Task: estimate the HSE06 on r2SCAN geometries result for the recoil ejection of Cl from the surface of H-terminated Si(111) (initially one H per surface Si) with 7.8 H atoms per nm² replaced by Cl (momentum imparted along the outward normal to the topmost atom, Cl, held to the surface by 1 Cl-Si bond, 1.15 nm² surface cell at 0 K) (remark: the same calculation in r2SCAN missed its lab check on differences between elements' cohesive energies).
Answer: neutral Cl removal energy at frozen geometry 3.99 eV